Computed values

[PBE] AsNbO₁₀Ta₂ in Amm2, orthorhombic, +3% biaxial strain in (001), no Poisson relaxation: half-trace of the in-plane stress tensor (compression negative) = 5.494 GPa